Task: estimate the PBE result for Ru3NbO8 (R-3) ([1-100] axis strained uniaxially by -2.4%).
Answer: density of states within about 0.4 eV of the Fermi level 0.668 states/eV per atom, energy relative to the unstrained cell 5.849 meV/atom and uniaxial stress, positive in tension -7.505 GPa

Q: What does optB88-vdW give for Mn3RuSe8 (R-3) (remark: doubtful: it includes the strain energy of another functional's geometry)?
A: The energy of formation is -0.33 eV per atom.

Task: estimate the r2SCAN+D3(BJ) result for AlBNAs (P-6m2).
Answer: calculated band gap 0.83 eV

Task: estimate the PBEsol result for TaSTe (F-43m).
Answer: volume 23.7 Å³ per atom

Q: What does PBE+D3(BJ) give for In8TeSSe6 (R3m) (-2% equibiaxial strain in (0001))?
A: The hole mass (harmonic mean over directions) is 0.206 m_e, the energy relative to the unstrained cell is 5.746 meV/atom and the mean in-plane stress, positive in tension is -1.595 GPa.

Task: estimate the LDA result for H3AlO3 (P212121).
Answer: calculated smallest direct gap 5.526 eV

Task: estimate the PBE+SOC result for a sheet of GaS (+0.75% uniaxial strain in its plane, at right angles to a shortest lattice vector).
Answer: ionization potential 6.25 eV

Task: estimate the r2SCAN result for AlScN2 (P4/mmm).
Answer: calculated band gap 1.16 eV

Task: estimate the rev-vdW-DF2 result for ReMoS4 (P-6m2) (cell parameters taken from MoReSe4).
Answer: density of states within about 0.2 eV of the Fermi level 0.473 states/eV per atom, spin polarisation near the Fermi level 2.31 % and largest spin moment on one atom 0.148 μB

Q: What does BLYP give for OsSe2 (osmium diselenide) (Pa-3)?
A: The energy of formation is -0.03 eV per atom.
In experiments on it, the formation enthalpy is -28.7 kcal/mol, or -0.415 eV/atom (298 K).

Q: What does PBEsol give for L12 NiFe3 (remark: doubtful)?
A: The spin polarisation near the Fermi level is -15.45 %, the shear modulus (Hill average) is 50.52 GPa, the Young's modulus (Hill average) is 118.2 GPa, the elastic constant C11 is 77.51 GPa, the elastic constant C12 is 50.58 GPa and the elastic constant C44 is 111.9 GPa.

Q: What does rev-vdW-DF2 give for AlN (P-6m2)?
A: The density is 2.843 g/cm³, the mean distance to the nearest neighbour is 1.821 Å, the lattice constant a is 3.155 Å, the lattice constant c is 5.556 Å and the mean distance from the Al site to its 3 nearest neighbours is 1.821 Å.
As measured, AlN (hexagonal, P63mc) has a density of 3.26 g/cm³ (theoretical).